Calculated properties

the reaction SiH3N(CH3)2* → N(CH3)2* + SiH3* on Si-terminated NbSi2(10-12) precovered with 13.7 Si per nm², 1.53 nm² cell; rev-vdW-DF2 (remark: the layer has a lower arrangement that the search missed; the surface itself rearranges); N-Si bond length in the transition state (breaking bond): 2.08 Å; rigid-slab imaginary frequency at the first-order saddle point, given as a positive number: 154 cm-1; net QTAIM charge on the adsorbate in the transition state: -0.34 e; ΔZPE‡ (forward): -0.04 eV
decomposition of *SiCl₂N(CH₃)₂ to *N(CH₃)₂ and *SiCl₂ over ScSi(010) terminated by both Sc and Si (lattice constants c < a < b); rev-vdW-DF2 (remark: further bonds break past the saddle); N-Si bond length in the transition state (breaking bond): 2.75 Å; rigid-slab imaginary frequency at the first-order saddle point, given as a positive number: 99 cm-1; net QTAIM charge on the adsorbate in the transition state: -1.35 e; ΔZPE‡ (forward): -0.07 eV
reaction SiH₃N(CH₃)₂* → N(CH₃)₂* + SiH₃* on Si-terminated tetragonal MoSi₂(112) precovered with 16.9 Si per nm², supercell area of 1.24 nm²; rev-vdW-DF2 (remark: the layer has a lower arrangement that the search missed; the surface itself rearranges; the layer rearranges into a lower form than its reference); N-Si bond length in the transition state (breaking bond): 2.31 Å; rigid-slab imaginary frequency at the first-order saddle point, given as a positive number: 181 cm-1; net QTAIM charge on the adsorbate in the transition state: -0.36 e; ΔZPE‡ (forward): -0.05 eV